Calculated properties

With r2SCAN+rVV10, we obtain for SrPb3I8 [R-3m] a layer electron affinity of 3.58 eV, a layer thickness between outermost nuclei of 3.72 Å, a layer strain when freed of 0.0 %, a layer spacing in the crystal of 7.04 Å and a shortest contact between layers of 4.26 Å.
Calculations on N and P on each other's sites in chalcopyrite-type CuPN2 (charge: 0) with r2SCAN yield an energy to exchange two nearby atoms of 7.47 eV.
With r2SCAN, we obtain for the (110) surface of La5Ti5O17 [Pnnm] (ending in O over O (out of Ti2O4), La, half a plane of O, half a plane of O and Ti) a work function of 2.83 eV.
With r2SCAN, we obtain for a neutral vacancy on the O sublattice in antifluorite Li2O (O-rich) a unrelaxed formation energy of 7.44 eV and a change of net moment of 0.0 μB.
With r2SCAN with HSE06 band edges, we obtain for a vacancy on the Al sublattice in andalusite (Al2SiO5) (crystallographic site 4e, x/a = 0, y/b = 0, z/c = 0.24) a zero phonon line (electron capture at charge -2) of 2.54 eV, a relaxation energy (electron capture at charge -2) of 1.47 eV, a mean phonon energy (electron capture at charge -2) of 80 meV, a lower bound on the Huang Rhys factor (electron capture at charge -2) of 18.3, a classical barrier to nonradiative capture (electron capture at charge -2) of 0.19 eV and an emission peak if radiative (electron capture at charge -2) of 1.07 eV.
Calculations on a vacancy on the O sublattice in orthorhombic ZnSe2O5 [Pbcn] (8d site (0.2, 0.21, 0.16)) with HSE06 (remark: further charges may be stable) yield a transition level above valence band (+2/+1) of 1.52 eV, a transition level below conduction band (+2/+1) of 2.88 eV, a transition level above valence band (+1/0) of 1.70 eV and a transition level below conduction band (+1/0) of 2.70 eV.
With r2SCAN with HSE06 band edges, we obtain for substitutional Sm on the Te site in zincospiroffite (Zn2Te3O8) (Wyckoff site 8f, x = 0.14, y = 0.2, z = 0.05) (remark: further charges may be stable) an emission width at 300 K (electron capture at charge 0) of 0.62 eV.
Calculations on a H interstitial in monoclinic Sr3WO6 [P2_1/c] with r2SCAN with HSE06 band edges (remark: further charges may be stable) yield a transition level above valence band (+1/0) of 3.55 eV and a transition level below conduction band (+1/0) of 0.98 eV.
Calculations on orthorhombic Hf3BN2(010) surface [Immm] (outermost layer Hf3BN2, subsurface Hf3BN2) with r2SCAN yield a surface energy of 1.67 J/m2.
With r2SCAN, we obtain for tetragonal CaRu2GeP(103) surface [I4mm] (outermost layer Ru, subsurface Ge) a work function of 4.05 eV.
With r2SCAN, we obtain for a dilute Au solute in A15 V3Ni (remark: it replaces Ni) a heat of solution at saturation of 0.32 eV and a change of volume of 8.0 Å³ per solute atom.
Calculations on Mg on Ge's site in MgGeN2 [Cm] (site 2a at 0.75 0 0.27, in equilibrium with the phases into which the crystal would decompose) with r2SCAN with HSE06 band edges (remark: further charges may be stable) yield a formation energy with Fermi level at valence band top (charge -1) of 3.60 eV and a formation energy with Fermi level at valence band top (charge -2) of 4.68 eV.
Calculations on substitutional vanadium on the Cu site in orthorhombic CuPdSbS3 [P2_12_12_1] with r2SCAN with HSE06 band edges (remark: further charges may be stable) yield a unpaired electrons (charge +2) of 2, a unpaired electrons (charge +1) of 3 and a unpaired electrons (charge 0) of 4.
With r2SCAN, we obtain for a self-trapped hole in tetragonal CsNa8B21O36 [I-4] a trapping energy of 1.43 eV, a level above valence band of 3.11 eV, a distortion energy of 1.68 eV and a hopping barrier of 0.69 eV.
With r2SCAN with HSE06 band edges, we obtain for substitutional Mg on the In site in monoclinic In2Ti2O7 [C2/m] (growth conditions giving the lowest defect formation energy) a formation energy with Fermi level at valence band top (charge +2) of 0.61 eV, a formation energy with Fermi level at valence band top (charge 0) of 2.11 eV and a formation energy with Fermi level at valence band top (charge -1) of 3.12 eV.
With r2SCAN with HSE06 band edges, we obtain for Cu on Mg's site in K2MgH4 [I4/mmm] (remark: further charges may be stable) a transition level above valence band (0/-1) of 2.77 eV and a transition level below conduction band (0/-1) of 1.74 eV.
With HSE06, we obtain for interstitial Zn diffusion in hexagonal BN [P6_3/mmc] (hexagonal, q=+2) a migration barrier (within the (0 0 1) plane) of 0.35 eV.
With r2SCAN+rVV10 with HSE06 band edges, we obtain for a vacancy on the Ac sublattice in hexagonal AcCl3 [P6_3/m] (growth conditions giving the lowest defect formation energy) (remark: further charges may be stable) a formation energy with Fermi level at valence band top (charge -3) of 11.24 eV.
Calculations on a random alloy of Ca0.375La0.625VO3 [Pnma] with r2SCAN+U yield a mean sizes of spin moments in atomic spheres (V) of 1.21 μB.
With r2SCAN, we obtain for orthorhombic RbTlSO4 [Cmcm] an energy above hull of 30 meV/atom, a cohesive energy of 4.13 eV/atom, a density of 4.95 g/cm³ and a formation energy with spin-orbit coupling of -1.651 eV/atom.
Calculations on L21 Co2VSn(111) surface (outermost layer Co, subsurface Sn and, on the other side, outermost layer V, subsurface Co) with r2SCAN yield a mean surface energy of 2.23 J/m² and a mean tensile surface stress averaged over directions of -0.2 N/m.
With r2SCAN, we obtain for a random alloy of ZrSi0.75Ge0.25O4 [I4_1/a] a volume of 10.0 Å³/atom.
With r2SCAN, we obtain for a random alloy of Gd2Ti0.75Sn1.25O7 [Fd-3m] a mean sizes of spin moments in atomic spheres (Gd) of 6.84 μB.
With r2SCAN, we obtain for a dilute Si solute in D019 WCo3 [P6_3/mmc] (remark: it replaces Co) a heat of solution at saturation of 0.44 eV and a change of volume of 0.5 Å³ per solute atom.